We ran r2SCAN+rVV10 on a surface Ti atom (bonded to 5 N, and to F of the adsorbate; 0.2 Å above the adsorbate-free surface's top heavy atom) beside the adsorbed product of the step WF6 → WF5* + F* on bare TiN(100) (coverage 0.86 per nm²) (remark: the program warned about the relaxation's electronic state; the product may have lower forms) and found that its shortest Ti–N bond is 2.10 angstrom, its maximum Ti–N bond length is 2.30 angstrom and its Ti–F(ads) bond length is 1.79 angstrom.
When a Ti atom (bonded to 4 N, and to 2 Al of the surface) of intact adsorbed Ti(NMe2)4 on bare Al(111) (coverage 0.91 per nm²) is calculated with r2SCAN+rVV10 (remark: partly dissociated, with a bond stretched by over 18%), the shortest Ti–N bond is 1.91 angstrom, the maximum Ti–N bond length is 2.29 angstrom, the shortest Ti–Al bond length to the surface is 3.11 angstrom, the length of the longest bond from titanium to surface aluminum is 3.12 angstrom and the height along the surface normal, measured from the adsorbate-free slab's topmost heavy atom is 2.9 angstrom.